Computed values

| Crystal | Symmetry | Case | Theory | Remark | ⁹¹Zr isotropic hyperfine coupling constant [MHz] |
|---|---|---|---|---|---|
| monoclinic ZrO2 | P21/c, #14 | C-vacancy pair (CO–VO), charge +1, spin 1/2, on the O site with 4 Zr at a mean 2.21 Å and the O site with 3 Zr at a mean 2.09 Å, about C1 symmetry, nucleus: Zr with 5 O at 2.05 to 2.18 Å and 1 C at 2.18 Å, 2.18 Å from the atom with the most spin | r2SCAN on HSE06 geometries | this charge is never the stable one; the isotropic part is numerically unsure by about 3 MHz; the isotropic part lacks core polarization; in a test radical the isotropic part was over 25% off the all-electron value | -11.7 |